DFT results

SiBr3N(CH3)2 adsorbate on a Mo/Si-terminated (110) slab of tetragonal MoSi2 by detailed balance with unit sticking on r2SCAN+rVV10//rev-vdW-DF2 (remark: the same calculation in rev-vdW-DF2 missed its lab check on binding energies; an adsorbate has partly split) => log10 k_des(200 °C) in s⁻¹ -4.5, log10 k_des(300 °C) in s⁻¹ -0.8, log10 k_des(400 °C) in s⁻¹ 1.9
O3 on α-cristobalite SiO2 (101) with 4.9 Cl per square nanometre, coverage 0.61 per nm², reacted: O3Cl (with Cl from the surface, on Si) by rev-vdW-DF2//r2SCAN+rVV10 (remark: not checked against measurements; other products may be lower) => reaction energy for chemisorption from the gas, with reaction at the surface (negative = exothermic) -0.44 eV
beta-silicon nitride, complex formed by aluminum replacing silicon and aluminum replacing silicon, charge -1, spin 1/2, about Cs symmetry, nucleus: Si with 4 N at 1.69 to 1.75 Å, 4.32 Å from the atom with the most spin, mean of 2 alike by HSE06 (remark: the isotropic part lacks core polarization) => ²⁹Si principal hyperfine coupling constant (smallest in magnitude) 0.64 MHz, ²⁹Si hyperfine parameter A2 (principal values ordered by magnitude) 1.07 MHz, largest-magnitude principal value of the ²⁹Si hyperfine tensor 1.14 MHz
amorphous phase of In-Ga-Zn-O with 3:1:1 cation stoichiometry, Ga atom (bonded to 4 O; 3.53 Å from the defect) at an O vacancy (charge 0; the missing O was bonded to 2 In and 1 Ga; nearest metals In at 1.4 Å, Ga at 1.8 Å, In at 2.9 Å, In at 3.3 Å and Zn at 3.5 Å) by LAK on r2SCAN geometries (remark: such values missed their lab check; a learned potential made the glass; includes a lasting rearrangement of the glass) => C_Q (e²qQ/h) of ⁷¹Ga -14.9 MHz
amorphous InGaO_x (In/Ga = 1/5), H atom (neighbours Ga at 1.57 Å (which has 3 O), Ga at 2.03 Å (3 O); nearest O at 2.50 and 2.59 Å) at an O vacancy holding one H (charge -1; as H on metal; the missing O was bonded to 3 Ga; nearest metals Ga at 1.4 Å, Ga at 1.9 Å, Ga at 2.0 Å, Ga at 3.2 Å and Ga at 3.5 Å) by r2SCAN (remark: such values missed their lab check, which had only other elements; a learned potential made the glass; metals trap two of the electrons, and in HSE06 such forms are almost never as stable as charge +1) => ²H quadrupolar coupling constant (C_Q) 0.070 MHz, η (EFG) 0.35
orthorhombic hafnia (space group Pca21, no. 29), complex formed by carbon replacing oxygen and scandium replacing hafnium, charge 0, spin 1/2, on the O site with 3 Hf at a mean 2.10 Å, about C1 symmetry, nucleus: O with 1 C at 1.42 Å, 1 Sc at 2.06 Å and 1 Hf at 2.14 Å, 1.42 Å from the atom with the most spin by HSE06 (remark: this charge is never the stable one; the electron may be partly the host's own) => site-projected net spin of p character (PAW sphere) 0.083 electrons
Ca-Si co-doped wurtzite AlN with 16.7% Ca and 16.7% Si on the cation sites, (0001)-oriented film at -3% biaxial strain, single Al32Ca8Si8N48 special quasirandom structure by r2SCAN+rVV10 => mean atomic charge of Al from Bader analysis 2.50 e
adsorbate-free Mo(110), C atom (bonded to H and 2 C, and to Mo of the surface; C-C 1.46 to 1.47 Å, C-surface Mo 2.45 Å) of intact adsorbed (benzene)(1,3-cyclohexadiene)ruthenium, coverage = 0.89/nm2 by r2SCAN+rVV10 (remark: partly dissociated, with a bond stretched by over 18%) => C-H bond distance 1.09 Å, vertical offset Δz from the highest non-H atom of the pre-adsorption surface 2.1 Å
dissociation of adsorbed (CH3)2NNH2 into adsorbed CH3N(CH2)NH2 and H on the Ru(0001) surface precovered with 1.9 MeCp ligands per nm², supercell area of 1.59 nm² by harmonic transition-state theory on r2SCAN+rVV10//rev-vdW-DF2 (remark: the same calculation in rev-vdW-DF2 missed its lab check on clean surfaces' barriers; any barrier to entering the layer is left out; may be too fast, as any rise to the separated fragments isn't counted) => log₁₀ of the reaction probability per gas-surface collision at 300 °C, without blocking by the layer 0.0
amorphous TiSi2O6, reaction Si-O + H2O → Si-OH + H-O of one molecule with one Si-O bond, at one 1.66 Å bond picked for a low transition state, with the attacked Si bonded to 4 O, and the leaving O to 1 Si and 1 Ti at an angle of 142° to the bond by transition-state theory on r2SCAN+rVV10 (remark: not checked against measurements; a learned potential made the glass; other bonds change too; may be several orders of magnitude too high; the search is unsure in glasses with a metal; rough, as the saddle's unstable mode wasn't resolved; no tunnelling or back reaction) => lg k at 25 °C (rate constant k in s⁻¹, reactant molecule already beside the bond) 7.0
clean RuO2(110) surface, ordered monolayer of the amine C18H39N (R-NH2 → RNH2*, R = octadecyl), coverage 2.55 molecules nm⁻², 1 per surface cell by BEEF-vdW on rev-vdW-DF2 geometries (remark: not checked against measurements; r2SCAN+rVV10's magnetism here may be an artefact) => work function Φ of the uncoated substrate 5.78 eV
substitutional F on the O site in amorphous Ga-Zn-O (Ga:Zn = 1:2), charge -1, as a fluoride ion, with two electrons trapped near it, with F bonded to Ga at 1.85 Å, Zn at 2.22 Å, Zn at 2.40 Å by r2SCAN (remark: a learned potential made the glass) => largest harmonic vibrational wavenumber with only the defect atoms free to move 463 cm^-1, Bader partial charge on that fluorine -0.80 e